{"compound": "PdCuSn4", "space_group": "I4/mcm", "method": "DFT (r2SCAN)", "Sn 5p orbital occupancy per atom": 2.5, "Sn 5p-band center vs. EF (occupied states) [eV]": -3.68}
{"compound": "Fe7GaN2", "space_group": "Fm-3m", "method": "DFT (r2SCAN)", "shear elastic modulus [GPa]": 70.4, "modulus of elasticity in tension [GPa]": 189, "Poisson's coefficient ν": 0.34, "crystal density [g/cc]": 7.42, "inverse volume compressibility [GPa]": 197, "universal anisotropic index": 0.67}